CuIrGeS4 (Imma); DFT (r2SCAN); heat of formation -0.55 eV/atom
BaSeBr (Immm); DFT (r2SCAN); heat of formation -2.14 eV/atom
FeCoSi2 (P4/mmm); DFT (LDA) (remark: doubtful: it includes the strain energy of another functional's geometry); heat of formation -0.59 eV/atom
Nb₄InGaC₂ (P6̄m2); WC (remark: doubtful: it includes the strain energy of another functional's geometry); heat of formation -0.56 eV/atom